* inverse perovskite Sr3SnO, +0.8% uniaxial strain along [001]: HSE06 hybrid DFT computed band gap 0.2 eV
* chalcopyrite-ordered In0.5Ga0.5As: r²SCANh computed band gap 0.9 eV [experimental value: In0.5Ga0.5As (alloy): band gap = 0.8 eV (polycrystal, 100 K, direct, n = 5e16 to 2.5e18 cm-3, photoconductivity)]